DFT results

Within revPBE, Ga8P7As (F-43m) is found to have a computed min. direct gap of 1.535 eV.
orthorhombic ordered Sn₀.₁Si₀.₄Ge₀.₅ (Imm2) was studied in HSE06@PBE (remark: doubtful: the step to a band edge, which was taken from another method's bands, may not hold here), where its computed min. direct gap equals 0.853 eV.
GeSi2N4 (Cc) (-1.5% biaxial strain in the (001) plane) was studied in mBJ, where its computed min. direct gap equals 4.918 eV.
Within HSE06, orthorhombic TaBiSr₂O₆ (Pmm2) is found to have a computed min. direct gap of 3.132 eV.